Simulation summary

[HSE06@PBE] GeSb2Te4, 2D slab: electron affinity = 3.97 eV
[DFT (PBE)] orthorhombic KNaNiF4 (Fmm2): volume = 14.5 Å³ per atom
[revPBE] tetragonal NbCo2Al (P4/mmm) (remark: doubtful: it includes the strain energy of another functional's geometry): formation energy = -0.34 eV atom⁻¹
[r2SCAN meta-GGA] orthorhombic NaMnZn2F7 (Imma): net magnetic moment μ = 0.00 μB/atom
[PET-OMAD-S (machine-learned potential)] cubic SiGe7 (P-43m) (remark: without LO-TO splitting): highest phonon wavenumber at q = 0 (without LO–TO splitting) = 370 1/cm
[DFT (PBE)] orthorhombic K2PtSeS (Pmmm): lowest zone-centre optic mode frequency (negative when imaginary) = 33.46 1/cm
[WC] rhombohedral Y3AlN4 (R-3m): calculated VBM–CBM gap = 0.27 eV
[DFT (PBEsol)] WS2, 2D slab: ionisation energy = 5.70 eV
[DFT (PBE)] rock-salt CaS (Fm-3m), +0.75% biaxial strain in the (001) plane: directionally averaged hole effective mass (harmonic mean) = 0.508 m_e, strain energy per atom = 0.999 meV/atom, average in-plane stress (tensile positive) = 0.987 GPa
[LAK] orthorhombic Li3PSeS3 (Ama2) (remark: doubtful): CBM effective mass = 1.05 m_e
[rVV10] orthorhombic TiMo2TaTe8 (Pmm2): volume = 27.3 Å³ per atom
[MACE-MPA-0 (machine-learned potential)] monoclinic InCu7O4 (P2/m): volume = 14.2 Å³ per atom
[r2SCAN meta-GGA] ScSbO4 (I-4): volume = 26.6 Å³ per atom
[DFT-LDA] orthorhombic Pb3HfNb2O9 (Cmmm): volume = 13.3 Å³ per atom
[DFT (PBEsol)] ErNbO4 (I-4m2), -1% biaxial strain in the (001) plane: (001) out-of-plane strain = 1.344 %
[PBE0] h-BN (P63/mmc), +1% uniaxial strain along [1-100]: calculated VBM–CBM gap = 5.48 eV [observed: unstrained BN (hexagonal, P63/mmc): band gap 6.4 eV (approximate)]
[PBE+D3(BJ)] rhombohedral InSbSe2Te (R3m), on the lattice of BiSbSe2Te: elastic modulus C33 = 19.11 GPa, elastic modulus C44 = 4.55 GPa, isotropic Poisson ratio (VRH) = 0.332
[PBE+U] monoclinic Rb3VTi7O17 (Cm): largest local magnetic moment (spin contribution) = 1.850 μB
[DFT (PBEsol)] theta-Al2O3, +2% uniaxial strain along [001]: maximum distance from O to its first-shell neighbors = 2.005 Å, mean transverse strain ε_trans = -0.690 %
[PBEsol+D3(BJ)] I-AuBr, +2% biaxial strain in the (110) plane: calculated Eg (direct) = 1.679 eV
[revTPSS] α-MnTe: net magnetic moment μ = 0.00 μB/atom
[DFT (PBEsol)] tetragonal InAl2Sb3 (I-4m2): theoretical density = 4.769 g cm⁻³, mean nearest-neighbour distance = 2.700 Å, lattice constant a = 4.446 Å, lattice parameter c = 18.81 Å, mean Sb-site bond distance (CN = 4) = 2.721 Å
[DFT (PBEsol)] rhombohedral VHfCN (R3m), -1.5% biaxial strain in the (0001) plane, other dimensions held: mean nearest-neighbour distance = 2.113 Å, minimum first-shell coordination distance d_min of Hf = 2.199 Å, maximum distance from Hf to its first-shell neighbors = 2.207 Å
[MACE-MPA-0 (machine-learned potential)] Zr3O (P6322), -0.5% uniaxial strain along [11-20]: strain energy per atom = 0.217 meV/atom, axial stress under uniaxial loading (tensile positive) = -0.751 GPa
[SCAN] V2MoRu (Fm-3m), at 4.5 GPa: volume = 13.5 Å³ per atom
[SCAN] Hf2WTiO8 (C2/m), -0.8% biaxial strain in the (010) plane (remark: doubtful): density of electronic states g(E) within roughly 0.4 eV on either side of the Fermi level = 0.525 states/eV per atom
[DFT (PBEsol)] trigonal AuInSn2 (P-3m1): volume = 25.7 Å³ per atom
[GFN1-xTB (tight binding)] rhombohedral Ge3Si (R-3m) (remark: doubtful: the gap is so narrow that the bands may be crossed or inverted): calculated VBM–CBM gap = 0.11 eV
[PET-OMAD-S (machine-learned potential)] hexagonal HfZr (P-6m2), at 1.5 GPa: volume = 21.7 Å³ per atom
[PET-MAD-S 1.6 (machine-learned potential)] tetragonal InAlP2 (P-4m2), +0.8% biaxial strain in the (001) plane: strain energy per atom = 0.903 meV/atom, average in-plane stress (tensile positive) = 0.782 GPa
[EAM (force field)] monoclinic Co3Pd2Ni3 (Pm), +2% biaxial strain in the (001) plane: strain energy per atom = 8.375 meV/atom, average in-plane stress (tensile positive) = 5.221 GPa
[PBE+U] tetragonal MgFe2F8 (I422): formation energy = -2.76 eV atom⁻¹